formula	space group	theory	average volume per atom [Å^3/atom]
CaLa₂Te₃	P-3m1, no. 164	SevenNet-l3i5 (machine-learned potential)	33.9
ZnPbSb2	I-42d	r²SCAN	33.0